According to TASK, rhombohedral Sn4S6SeTe (space group R3m, #160) has a calculated minimum direct band gap of 1.066 eV. At the PET-OMAD-S (machine-learned potential) level, orthorhombic La2InTe (space group Cmcm, #63) (remark: without LO-TO splitting) shows an ω_max(Γ) of 140 cm-1. At the r2SCAN level, antiperovskite Sr3SnO (space group Pm-3m, #221) shows a longitudinal sound velocity vl (polycrystalline) of 4.582 km s⁻¹, an isotropic aggregate VS of 2.862 km s⁻¹ and a Debye temperature derived from elastic moduli of 311.5 K. According to OFR2, cubic MnRu2Sb (space group Fm-3m, #225) has a formation energy of -0.12 eV per atom. At the SevenNet-0 (machine-learned potential) level, YCu2AlCd (space group I4mm) (at 5 GPa) (remark: doubtful: it relaxed to a cell whose proportions differ from the given one's by over 8%) shows a V/N of 17.4 Å^3/atom. According to PBEsol, rhombohedral InTlF6 (space group R-3, #148) has a CBM effective mass of 0.52 m_e. At the HSE06 level, tetragonal Cu2SrSnSe4 (space group I-42m, #121) (under 6 GPa) shows a V/N of 22.3 Å^3/atom. At the MACE-MPA-0 (machine-learned potential) level, tetragonal Zn2PbSe4 (space group I-4, #82) shows a C44 of 21.76 GPa, a Hill-averaged Poisson ratio of 0.299, a longitudinal sound velocity vl (polycrystalline) of 3.008 km s⁻¹, an isotropic aggregate VS of 1.611 km s⁻¹ and a Debye temperature derived from elastic moduli of 177.9 K. According to OFR2, Ru2BiO6 (space group P-31m) (+3% biaxial strain in the (0001) plane) has a reflectance (589 nm) of 23.78 %, an optical constant n at 589 nm of 2.585, an extinction coefficient κ (λ = 589 nm) of 0.845, an optical constant n at 193 nm of 2.096 and an extinction coefficient κ (λ = 193 nm) of 1.647. According to Stillinger-Weber (force field), orthorhombic Hg3CdS4 (space group Amm2, #38) has a GH of 28.12 GPa, an isotropic Young's modulus in the Voigt–Reuss–Hill (VRH) scheme of 73.96 GPa, a Hill-averaged Poisson ratio of 0.315, a longitudinal sound velocity vl (polycrystalline) of 3.862 km s⁻¹, an isotropic aggregate VS of 2.007 km s⁻¹ and a Debye temperature derived from elastic moduli of 228.6 K. At the HSE06 level, tetragonal VBAsO (space group P4/nmm, #129) shows a calculated energy band gap of 0.00 eV. According to AM05, tetragonal V2RhCo (space group P4/mmm, #123) has a N(E) within ~0.2 eV of EF of 1.158 states/eV per atom and a mean magnitude of the group velocity on the Fermi surface of 3.138 10⁵ m/s.